crystal & system & theory & remark & initial-state O 1s core-level binding energy shift relative to the O average in the defect-free film [eV] & initial-state ΔBE(O 1s) vs. the same atom without the defect [eV] \\
\hline
amorphous InGaZnO4 & O atom (neighbours Ga at 1.93 Å (which has 4 O), In at 2.16 Å (5 O), In at 2.17 Å (6 O), In at 2.34 Å (6 O); 2.5 Å from the defect) at an O vacancy (charge 0; the missing O was bonded to 3 In and 1 Ga; nearest metals In at 1.8 Å, In at 2.0 Å, In at 2.2 Å, Ga at 2.4 Å and Ga at 3.3 Å) & r2SCAN & not checked against measurements; a learned potential made the glass; with the core hole its sign may differ & 0.28 & 0.46 \\
indium zinc oxide (amorphous, 1 In per 2 Zn) & O atom (bonded to 1 In and 3 Zn; 2.60 Å from the defect) at interstitial H (charge -1; as H on metal; nearest metals Zn at 1.7 Å, Zn at 1.8 Å, In at 2.1 Å, Zn at 3.1 Å and Zn at 3.7 Å) & r2SCAN & not checked against measurements; a learned potential made the glass; usually not the lowest form at this charge; without the cell's charged background, about 0.2 eV higher per unit of positive charge; with the core hole its sign may differ & -0.01 & -0.28 \\
amorphous In-Ga-Zn oxide (In:Ga:Zn = 10:1:1) & O atom (bonded to 3 In and 1 Zn; 3.94 Å from the defect) at interstitial H (charge +1; as a hydroxyl; nearest metals In at 2.5 Å, In at 2.7 Å, Zn at 2.7 Å, In at 2.9 Å and In at 3.1 Å) & r2SCAN & not checked against measurements; a learned potential made the glass; without the cell's charged background, about 0.2 eV higher per unit of positive charge; with the core hole its sign may differ & 0.49 & 0.11 \\
amorphous In-Ga-Zn oxide (In:Ga:Zn = 5:1:6) & O atom (bonded to 1 In and 2 Zn; 3.17 Å from the defect) at an O vacancy (charge 0; the missing O was bonded to 3 In and 1 Zn; nearest metals In at 1.5 Å, Zn at 1.8 Å, In at 2.3 Å, In at 2.9 Å and Zn at 3.3 Å) & r2SCAN & not checked against measurements; a learned potential made the glass; with the core hole its sign may differ & 0.04 & 0.08 \\